HSE06@PBE run on antifluorite K2ReBr6, +2% equibiaxial strain in (111) (remark: not the ground state) finished: maximum spin magnetic moment on a single atom = 2.212 μ_B